Simulation summary

We ran DFT (r2SCAN) on Ge substituting for In (site 2 of 3) in Ag2In5 (I4/mmm) (1 in 25) and found that its substitution energy is 0.5 eV.

When Te replacing P (Te(P)) (site 4 of 4) in RuSi4P4 (P1, no. 1) (1 of 24 replaced) is calculated with DFT (r2SCAN), the substitution energy is 2.7 eV.

When Mg substituting for Mo in MoP (P3m1) (1 in 18) is calculated with DFT (PBEsol), the substitution energy is 1.8 eV.

We ran DFT (r2SCAN) on Zn substituting for Cu in Co7Cu (Fm-3m) (1 in 4) and found that its substitution energy is 0.0 eV.

When C replacing Pb (C(Pb)) in scrutinyite (lead dioxide) (1 of 8 replaced) is calculated with PET-OMat-S (machine-learned potential), the substitution energy is 2.3 eV.

When Au replacing Pd (Au(Pd)) in GaPdY2 (P2_1/m, no. 11) (1 of 8 replaced) is calculated with DFT (PBEsol), the substitution energy is 0.0 eV.

We ran DFT (r2SCAN) on La substituting for Sr in Sr2VPO7 (Cm) (1 in 6) and found that its substitution energy is -0.3 eV.

When Hg replacing In (Hg(In)) (site 1 of 2) in AlIn2P3 (C222_1, no. 20) (1 of 8 replaced) is calculated with hybrid DFT (HSE06) (remark: doubtful: it includes the strain energy of another functional's geometry), the substitution energy is 2.0 eV.

When Al replacing Pt (Al(Pt)) (8-fold site) in Zn7AuPt2 (P3m1, no. 156) (1 of 6 replaced) is calculated with hybrid DFT (HSE06), the substitution energy is 1.7 eV.

When Nb replacing Ti (Nb(Ti)) in GaIrTiMg (F-43m, no. 216) (1 of 16 replaced) is calculated with DFT (PBEsol), the substitution energy is 1.4 eV.

When Pd replacing Pt (Pd(Pt)) in Zn3Pt (Pmmn, no. 59) (1 of 8 replaced) is calculated with N12 (remark: doubtful: it includes the strain energy of another functional's geometry), the substitution energy is 0.2 eV.

We ran rev-vdW-DF2 on As replacing S (As(S)) (site 1 of 3) in Pt4TiS3Se7 (P3m1, no. 156) (1 of 9 replaced) (remark: doubtful: it includes the strain energy of another functional's geometry) and found that its substitution energy is 0.6 eV.

We ran r²SCAN+D3(BJ) on Sb substituting for Si (site 3 of 3) in Ca4Au5Si3 (Cm) (1 in 9) and found that its substitution energy is -0.1 eV.

When Cd substituting for In in Pd4In3Al (R3) (1 in 12) is calculated with SG4 (remark: doubtful: it includes the strain energy of another functional's geometry), the substitution energy is 0.6 eV.

We ran PET-OMAD-S (machine-learned potential) on Pb substituting for Ir in NbIr3 (Pm-3m) (1 in 24) and found that its substitution energy is 2.9 eV.

We ran PET-MAD-S 1.6 (machine-learned potential) on As substituting for Ge in Ti4AlGeC2 (P-6m2) (1 in 4) and found that its substitution energy is -0.4 eV.

When Zn substituting for Sn in Nb6IrSn (Pm-3) (1 in 4) is calculated with PET-OMat-S (machine-learned potential), the substitution energy is 0.5 eV.

When P replacing Te (P(Te)) (site 2 of 2) in Ga2Ag2SeTe3 (C2, no. 5) (1 of 12 replaced) is calculated with DFT (PBEsol), the substitution energy is 0.7 eV.

When Ga replacing Si (Ga(Si)) in Ba3Ge2Si2 (Immm, no. 71) (1 of 10 replaced) is calculated with hybrid DFT (HSE06) (remark: doubtful: it includes the strain energy of another functional's geometry), the substitution energy is -0.5 eV.

We ran SG4 on Si replacing Al (Si(Al)) in AlPdPt (Pnma, no. 62) (1 of 8 replaced) and found that its substitution energy is 0.4 eV.

When Li replacing Zn (Li(Zn)) in Al2ZnSc3 (P4/mmm, no. 123) (1 of 4 replaced) is calculated with r²SCAN+D3(BJ)-ATM+SOC, the substitution energy is 0.9 eV.

When Hf substituting for Zr (next to 12 Cr and 4 Zr) in Zr3Cr8Al (P3m1) (1 in 9) is calculated with hybrid DFT (HSE06), the substitution energy is -0.2 eV.

When Sn replacing Si (Sn(Si)) in orthorhombic zinc silicon nitride (1 of 8 replaced) is calculated with DFT (r2SCAN), the substitution energy is 4.2 eV.

When Au replacing Cu (Au(Cu)) in In4CuMg (I4/mcm, no. 140) (1 of 4 replaced) is calculated with PET-OMat-S (machine-learned potential), the substitution energy is -0.8 eV.